First-principles data

When the Fe₃ZnC(101̄1) surface [R3̄m, rhombohedral] is calculated with RPBE, the adsorption energy of N by RPBE is -0.48 eV.
We ran RPBE on the (0001) surface of Li2CuAs [P63/mmc] and found that its adsorption energy of N by RPBE is 1.89 eV.
We ran RPBE on the Ca₃RhGa₃(201̄) surface [C2/m, monoclinic] and found that its adsorption energy of N by RPBE is -0.55 eV.
We ran RPBE on Mo2Al [P-3m1] (remark: −1.66 eV on another face) and found that its adsorption energy of N by RPBE is -1.10 eV.
When the ZrMnSi(101) surface [Pnma, orthorhombic] is calculated with RPBE, the adsorption energy of N by RPBE is -2.12 eV.
We ran RPBE on the Mn₃Al₂Ge(131) surface [Cmmm, orthorhombic] and found that its adsorption energy of N by RPBE is -0.35 eV.
We ran RPBE on Y2Zn3Si [Pmc21] and found that its adsorption energy of N by RPBE is -1.12 eV.
When the ScTi₃N₄(001) surface [Cmmm, orthorhombic] is calculated with RPBE, the adsorption energy of N by RPBE is -1.50 eV.
When Zr₅BN₄ [I4/m, tetragonal] is calculated with RPBE, the adsorption energy of N by RPBE is -0.88 eV.
When Ta₅W₃ [P4/mmm, tetragonal] is calculated with RPBE (remark: −2.00 eV on another face), the adsorption energy of N by RPBE is -2.55 eV.
When Er₃Sb₂Se [Immm, orthorhombic] is calculated with RPBE, the adsorption energy of N by RPBE is 0.41 eV.
We ran RPBE on Hf3AlO [Cmcm] and found that its adsorption energy of N by RPBE is -2.40 eV.
When Th₃IrSe₂ [C2/m, monoclinic] is calculated with RPBE, the adsorption energy of N by RPBE is -1.47 eV.
When the PrZnGe(101̄4) surface [P6₃/mmc, hexagonal] is calculated with RPBE, the adsorption energy of N by RPBE is -0.69 eV.
When the Nb₅Mo(010) surface [C2/m, monoclinic] is calculated with RPBE, the adsorption energy of N by RPBE is -2.28 eV.
When the η-Hf₃N₂(011̄5) surface is calculated with RPBE, the adsorption energy of N by RPBE is -2.67 eV.
We ran RPBE on the CeRu₂B(001) surface [Pnma, orthorhombic] and found that its adsorption energy of N by RPBE is -0.77 eV.
When the (10-12) surface of Sc3P2Se [P-3m1] is calculated with RPBE, the adsorption energy of N by RPBE is 0.29 eV.
We ran RPBE on Zr2Zn3Al [Pmm2] and found that its adsorption energy of N by RPBE is -1.72 eV.
We ran RPBE on the Mn₃Ni₅(221) surface [Cmmm, orthorhombic] and found that its adsorption energy of N by RPBE is -0.26 eV.
We ran RPBE on the Zr₃O(112̄1) surface [P6₃22, hexagonal] and found that its adsorption energy of N by RPBE is -3.34 eV.
We ran RPBE on the ZrCoSn(112̄1) surface [P6̄2m, hexagonal] and found that its adsorption energy of N by RPBE is -1.34 eV.
We ran RPBE on the ThScGe₄(102) surface [Amm2, orthorhombic] and found that its adsorption energy of N by RPBE is -1.07 eV.
We ran RPBE on the Au₂Ge(010) surface [Cmmm, orthorhombic] and found that its adsorption energy of N by RPBE is 1.72 eV.